Computed values

formula & symmetry & case & measured & functional & calculated E$_g$ [eV] \\
\hline
lithium lanthanum selenide (LiLaSe₂) & P3̄m1, no. 164 & - & - & HSE06 hybrid DFT & 2.6 \\
tetragonal cuprous sulfide & - & - & Cu2S (P21/c): band gap 1.2 eV (p-type) & HSE06 hybrid DFT & 1.5 \\
Sr$_2$IrZn & Amm2 & - & - & HSE06 hybrid DFT & 0.0 \\
TaNiSi & F$\bar{4}$3m & under biaxial strain of +2% in the (001) plane & - & HSE06 hybrid DFT & 0.0 \\
ordered Al$_{0.8}$Ga$_{0.2}$N & Immm & under biaxial strain of -1.2% in the (001) plane & - & r2SCAN+D4 & 4.0 \\
beta-silicon nitride & P6$_3$/m & shear strain of +2.25% between the [0001] and [1$\bar{1}$00] directions & unstrained Si3N4 (amorphous): band gap 5.0 eV (approximate value) & r2SCAN+D3(BJ) & 5.0 \\
TaGe & I4$_1$md & using the TaP cell parameters & - & HSE06 hybrid DFT & 0.0 \\
Nb$_3$C$_2$ & R$\bar{3}$c & - & - & r2SCAN+SOC & 0.0 \\
W8NbMo & P-1 & -1.5% biaxial strain in the (001) plane & - & HSE06 hybrid DFT & 0.0 \\
Y$_2$ZrScP$_2$ & Immm & under biaxial strain of +0.8% in the (001) plane & - & HSE06 hybrid DFT & 0.0 \\
Ba$_3$Ti$_2$S$_7$ & I4/mmm & - & - & HSE06 hybrid DFT & 0.6 \\
CoPd$_5$ & P$\bar{6}$2m & under biaxial strain of +1.5% in the (10$\bar{1}$0) plane & - & HSE06 hybrid DFT & 0.0 \\
Ti$_2$Pt$_2$InBi & I$\bar{4}$2d & - & - & r2SCAN meta-GGA & 0.9 \\
SnGeS4 & I-4 & - & - & HSE06 hybrid DFT & 3.3 \\
Zr$_2$GaSb$_3$ & P$\bar{4}$m2 & shear strain of +3.6% between the [100] and [001] directions & - & HISS+SOC & 0.0 \\
TiAs$_2$O$_6$H$_2$ & P$\bar{3}$ & - & - & SCAN0 & 5.2 \\